Calculated properties

| crystal | space group | system | functional | remark | formation energy [eV per atom] |
|---|---|---|---|---|---|
| CaInO<sub>2</sub>Cl | C2/m | - | MACE-MPA-0+D3(BJ) (machine-learned potential) | - | -2.33 |
| Ca<sub>6</sub>HfSe<sub>8</sub> | Fm-3m | - | r2SCAN meta-GGA | - | -2.16 |
| NbSn<sub>2</sub> | I4/mcm | - | MACE-MPA-0 (machine-learned potential) | - | -0.14 |
| Ti4SiC2As | P-6m2 | - | DFT (PBEsol) | - | -0.93 |
| Ag<sub>2</sub>SnTe<sub>3</sub> | Fdd2 | - | r2SCAN meta-GGA | doubtful: it includes the strain energy of another functional's geometry | -0.16 |
| ordered Al<sub>0.75</sub>Ga<sub>0.25</sub>P<sub>0.5</sub>As<sub>0.5</sub> | P-1 | - | DFT (PBEsol) | - | -0.23 |
| BiAs<sub>3</sub>S<sub>6</sub> | P2<sub>1</sub>/m | sheet, 1 layer | DFT-LDA | doubtful: it includes the strain energy of another functional's geometry | -0.18 |
| ZnHg4SeTe4 | P1 | - | r2SCAN meta-GGA | - | -0.28 |
| Ba<sub>2</sub>ZnBi<sub>2</sub> | Ibam | - | HSE06 hybrid DFT | - | -0.91 |
| ordered MoS<sub>0.5</sub>Se<sub>0.5</sub>Te | C2/m | sheet, 1 layer | r2SCAN meta-GGA | doubtful: it includes the strain energy of another functional's geometry | -0.51 |
| Ge2SSe | P21/c | - | DFT-LDA | doubtful: it includes the strain energy of another functional's geometry | -0.28 |
| Rh<sub>2</sub>Al<sub>5</sub> | P6<sub>3</sub>/mmc | - | r²SCAN+D3(BJ)-ATM+SOC | doubtful: it includes the strain energy of another functional's geometry | -0.79 |
| Ni<sub>3</sub>CuSn<sub>3</sub> | Cm | - | DFT-LDA | doubtful: it includes the strain energy of another functional's geometry | -0.14 |
| α-triniobium octabromide | - | - | rVV10 | - | -1.22 |
| LaYAu2Ge2 | Imm2 | - | r²SCAN+SOC | doubtful: it includes the strain energy of another functional's geometry | -0.95 |
| WMo2S5Te | Cm | sheet, 1 layer | HSE06+D3(BJ) | doubtful: it includes the strain energy of another functional's geometry | -0.75 |